## rhombohedral Ca₃Rh₈In (R3m), Pd incorporated on the Rh sublattice (Pd_Rh) (site 2 of 4), 1 out of 32
optB88-vdW results
remark: doubtful: it includes the strain energy of another functional's geometry
substitution energy: -0.42 eV

## triclinic Zn₇S₅Te₂ (P1), Sb incorporated on the S sublattice (Sb_S) (site 3 of 5), 1 out of 10
DFT (PBEsol) results
substitution energy: 2.70 eV

## monoclinic Ta₃W₃Mo (Cm), Bi incorporated on the W sublattice (Bi_W) (site 1 of 3), 1 out of 12
r2SCAN meta-GGA results
substitution energy: 3.11 eV

## B6C (R-3m), Ge substituting for B (next to 1 C), 1 in 48
DFT-LDA results
remark: doubtful: it includes the strain energy of another functional's geometry
substitution energy: 2.54 eV

## rhombohedral PbCdSe₂ (R3m), Sb incorporated on the Se sublattice (Sb_Se) (3-fold site), 1 out of 14
r²SCAN+rVV10 results
substitution energy: 2.26 eV

## Sr3Ag3Zn8 (C2/m), Al substituting for Zn (5-fold site), 1 in 16
r²SCAN+D4 results
remark: doubtful: it includes the strain energy of another functional's geometry
substitution energy: -0.06 eV

## Pt4AgTe8 (I-4m2), Se substituting for Te (4-fold site), 1 in 16
vdW-DF-C09 results
remark: doubtful: it includes the strain energy of another functional's geometry
substitution energy: -0.14 eV

## cubic Ti₆Rh₇Al₁₆ (Fm3̄m), Hf incorporated on the Ti sublattice (Hf_Ti), 1 out of 6
r²SCAN-L results
substitution energy: -0.25 eV

## PbSe2 (I4/mcm), Bi substituting for Se, 1 in 16
HSE06 hybrid DFT results
remark: doubtful: it includes the strain energy of another functional's geometry
substitution energy: 1.25 eV

## tetragonal magnesium orthogermanate (I4₁/amd), Ti incorporated on the Mg sublattice (Ti_Mg), 1 out of 8
DFT (PBEsol) results
remark: doubtful
substitution energy: 1.38 eV

## triclinic Ti₂HgCl₄ (P1̄), Br incorporated on the Cl sublattice (Br_Cl) (site 2 of 2), 1 out of 16
DFT-LDA results
remark: doubtful: it includes the strain energy of another functional's geometry
substitution energy: 0.53 eV

## hexagonal Sc₅Ge₃ (P6₃/mcm), Na incorporated on the Ge sublattice (Na_Ge), 1 out of 12
r2SCAN meta-GGA results
substitution energy: 4.67 eV

## monoclinic KCu₂NbSe₄ (Pm), Cd incorporated on the Cu sublattice (Cd_Cu) (site 2 of 2), 1 out of 8
HSE06 hybrid DFT results
substitution energy: 1.08 eV

## keithconnite (Pd₂₀Te₇), Ag incorporated on the Pd sublattice (Ag_Pd) (site 3 of 4), 1 out of 20
DFT (PBEsol) results
substitution energy: 0.38 eV

## KZnP (P63/mmc), As substituting for P, 1 in 8
TM results
remark: doubtful: it includes the strain energy of another functional's geometry
substitution energy: 0.00 eV

## tetragonal Y₂RuIr₃Si₄ (P4̄m2), Sn incorporated on the Si sublattice (Sn_Si) (site 2 of 3), 1 out of 16
r2SCAN meta-GGA results
substitution energy: 1.61 eV